Computed values

* ZrTi4NbN6 (P3m1), neutral O interstitial, 48-atom cell, from the pure elements: DFT (r2SCAN) E_form 1.01 eV
* SrLa2 (P-3m1, #164): vdW-DF-C09 heat of formation 0.07 eV per atom